Pd4SeS7 (space group R3) / SevenNet-0 (machine-learned potential) / volume: 17.6 Å³/atom
Ba1 Si1 (space group Cmcm), (100) surface plane, thickness t = 5.0 Å / PBEsol / mean distance to the nearest neighbour: 2.766 Å / distance between the film's outermost nuclei: 3.295 Å / shortest distance between two atoms: 2.401 Å
galena (PbS), Cl-for-S substitution (Cl_S), 1 out of 16 / mBJ / computed widest gap near the Fermi level: 1.011 eV / computed gap between filled and empty levels: 0.000 eV; vs experiment: undoped PbS (cubic, Fm-3m): band gap = 0.41 eV (298 K)
Ba2 O9 Sr1 Ti2 Zr1 (space group P-3m1) / PBEsol / mean electronic relative permittivity: 5.894 / long-wavelength refractive index (mean over directions): 2.428 / birefringence (extraordinary less ordinary index): -0.004
C2 Ge1 Si3 (space group I-4m2) / PBEsol / density of states within about 0.4 eV of the Fermi level: 0.222 states/eV per atom
Al3 In1 (space group R-3m), neutral In-on-Al antisite defect (In_Al), in-plane strain: -1.5% biaxial, plane: (111), cell size: 36 atoms, μ_In at the In-rich limit / r2SCAN (remark: doubtful: it includes the strain energy of another functional's geometry) / defect formation energy: 0.41 eV
Ga1 Sc5 Te2 Zr1 (space group Amm2) / r2SCAN / density: 5.253 g/cm³ / mean distance to the nearest neighbour: 2.879 Å / lattice constant a: 3.960 Å / lattice constant b: 13.38 Å / lattice constant c: 7.646 Å / mean distance from Sc to its 11 nearest neighbours: 3.191 Å
Al1 Ga2 Li3 O6 (space group C2/m), (100) surface plane, thickness t = 12.9 Å / PBE (remark: doubtful: it includes the strain energy of another functional's geometry) / surface energy: 1.64 J/m2